Simulation summary

Task: estimate the LDA result for the NaICl2 (10-10) surface [P6_3/mmc] (11.4 Å thick film) (remark: doubtful: it includes the strain energy of another functional's geometry).
Answer: γ_surf 0.12 J/m2

Q: What does r2SCAN give for the MgLa3Al2 (11-20) surface [P-3m1] (8.0 Å thick film)?
A: The WF is 3.25 eV.

Task: estimate the OFR2 result for the Zr2TiO6 (001) surface [P4_2/mnm] (14.1 Å thick film) (remark: doubtful: it includes the strain energy of another functional's geometry).
Answer: γ_surf 2.00 J/m2

Q: What does HSE12 give for NaScPb2O6 [R3]?
A: The calculated maximum bandgap in the neighbourhood of the Fermi energy is 2.313 eV and the calculated HOMO-LUMO gap is 2.313 eV.